DFT results

Crystal & Case & Functional & Remark & Indium 3d core-level binding energy minus its mean value in the film without defects [eV] \\
\hline
amorphous InGaZnO4 (cooled at 3 K/ps) & In atom (neighbours O at 2.08, 2.09, 2.15, 2.17, 2.18 and 2.41 Å; nearest metal Zn at 2.99 Å), defect-free, quenched sample 7 & LAK ΔSCF on r²SCAN geometries & not checked against measurements; a learned potential made the glass & -0.37 \\